Calculated properties

[r²SCAN+rVV10] pristine (100) surface of TiN, MoCl5 adsorbed on a full inhibitor layer of butanoic acid (bound by nPrCOOH → C4H7O2* + ½ H2; 5.6 per nm²), less one molecule per cell,, 1.78 nm² surface unit cell (remark: it binds more strongly between the inhibitors; the adsorbed precursor is ionized, so this holds only at about one per cell): shortest Cl–H distance between the molecule and an inhibitor (Cl in the molecule, H in the inhibitor) = 2.64 angstrom, h(Mo) of the precursor above the uppermost heavy atom of the unperturbed layer = 0.8 angstrom, net Bader charge of the adsorbed molecule = -0.86 e
[r²SCAN+rVV10] bare CoSi2(111), ending in a Si-Co-Si trilayer, MoCl5 adsorbed on a full inhibitor layer of aniline (bound by aniline → C6H6N* + H*; 3.6 per nm²), 1.10 nm² cell (remark: the adsorbed precursor is ionized, so this holds only at about one per cell): shortest Cl–H distance between the molecule and an inhibitor (Cl in the molecule, H in the inhibitor) = 2.79 angstrom, h(Mo) of the precursor above the uppermost heavy atom of the unperturbed layer = 1.7 angstrom, net Bader charge of the adsorbed molecule = -0.56 e
[r²SCAN+rVV10] bare NiSi(010) surface, indexed in Pnma with b as the shortest axis, MoCl5 adsorbed on a full inhibitor layer of butanethiol (bound by BuSH → C4H9S* + H*; 4.4 per nm²), 1.13 nm² surface unit cell (remark: the adsorbed precursor is ionized, so this holds only at about one per cell; the slab has a lower form): shortest Cl–H distance between the molecule and an inhibitor (Cl in the molecule, H in the inhibitor) = 2.65 angstrom, h(Mo) of the precursor above the uppermost heavy atom of the unperturbed layer = 0.5 angstrom, net Bader charge of the adsorbed molecule = -0.67 e
[r²SCAN+rVV10] m-ZrO2(-111) hydroxylated with 4.5 bridging OH nm⁻², MoCl5 adsorbed on a full inhibitor layer of butanal (bound by butanal + H* → C4H9O*; 3.0 per nm²), less one molecule per cell,, 1.33 nm² surface unit cell: shortest Cl–H distance between the molecule and an inhibitor (Cl in the molecule, H in the inhibitor) = 2.16 angstrom, d(Cl_ads–Zr_surf), shortest = 2.80 angstrom, d(Mo_ads–O_surf), shortest = 2.18 angstrom, h(Mo) of the precursor above the uppermost heavy atom of the unperturbed layer = -1.3 angstrom, net Bader charge of the adsorbed molecule = -0.18 e
[r²SCAN+rVV10] OH-terminated amorphous SiO2 (4.1 OH nm⁻²), HfCl4 adsorbed on a full inhibitor layer of phenol (bound by phenol + OH* → C6H5O* + H2O; 4.1 per nm²), 1.45 nm² surface unit cell (remark: one patch of a glass that a learned potential made; the slab has a lower form): shortest Cl–H distance between the molecule and an inhibitor (Cl in the molecule, H in the inhibitor) = 2.84 angstrom, h(Hf) of the precursor above the uppermost heavy atom of the unperturbed layer = 0.3 angstrom, net Bader charge of the adsorbed molecule = -0.01 e
[r²SCAN+rVV10] hydroxylated rutile SnO2(110), with 4.7 terminal OH and 4.7 bridging OH per nm², MoCl5 adsorbed on a full inhibitor layer of (dimethylamino)trimethylsilane (bound by SiMe3(NMe2) + H* → SiC3H9* + C2H7N; 2.3 per nm²), 1.29 nm² cell (remark: sensitive to the slab's thickness): shortest Cl–H distance between the molecule and an inhibitor (Cl in the molecule, H in the inhibitor) = 2.93 angstrom, h(Mo) of the precursor above the uppermost heavy atom of the unperturbed layer = 3.2 angstrom, net Bader charge of the adsorbed molecule = -0.02 e
[r²SCAN+rVV10] OH-terminated amorphous Al2O3 (7.2 OH nm⁻²), MoCl5 adsorbed on a full inhibitor layer of benzoic acid (bound by PhCOOH + OH* → C7H5O2* + H2O; 4.5 per nm²), 1.11 nm² surface unit cell (remark: one patch of a glass that a learned potential made; the slab has a lower form): shortest Cl–H distance between the molecule and an inhibitor (Cl in the molecule, H in the inhibitor) = 2.80 angstrom, h(Mo) of the precursor above the uppermost heavy atom of the unperturbed layer = 2.5 angstrom, net Bader charge of the adsorbed molecule = -0.19 e
[r²SCAN+rVV10] clean ruthenium (10-10) surface, MoCl5 adsorbed on a full inhibitor layer of aniline (bound by aniline → C6H6N* + ½ H2; 3.3 per nm²), 0.92 nm² surface unit cell (remark: r2SCAN+rVV10's magnetism here may be an artefact; the adsorbed precursor is ionized, so this holds only at about one per cell): shortest Cl–H distance between the molecule and an inhibitor (Cl in the molecule, H in the inhibitor) = 2.59 angstrom, h(Mo) of the precursor above the uppermost heavy atom of the unperturbed layer = 0.7 angstrom, net Bader charge of the adsorbed molecule = -0.84 e
[r²SCAN+rVV10] W(110) + (2×1)-O(3-fold hollow) at θ = 1/2, HfCl4 adsorbed on a full inhibitor layer of aniline (bound by aniline → C6H6N* + ½ H2; 3.5 per nm²), less one molecule per cell,, 1.70 nm² surface unit cell (remark: the inhibitors move aside, over an unknown barrier): shortest Cl–H distance between the molecule and an inhibitor (Cl in the molecule, H in the inhibitor) = 2.32 angstrom, d(Hf_ads–O_surf), shortest = 2.09 angstrom, h(Hf) of the precursor above the uppermost heavy atom of the unperturbed layer = -1.8 angstrom, net Bader charge of the adsorbed molecule = -0.07 e
[r²SCAN+rVV10] clean molybdenum (110) surface, MoCl5 adsorbed on a full inhibitor layer of (dimethylamino)dimethyl(octyl)silane (bound by SiMe2(nOct)(NMe2) → SiC12H28N* + ½ H2; 2.6 per nm²), 1.54 nm² surface unit cell (remark: the adsorbed precursor is ionized, so this holds only at about one per cell): shortest Cl–H distance between the molecule and an inhibitor (Cl in the molecule, H in the inhibitor) = 2.46 angstrom, h(Mo) of the precursor above the uppermost heavy atom of the unperturbed layer = -1.2 angstrom, net Bader charge of the adsorbed molecule = -0.86 e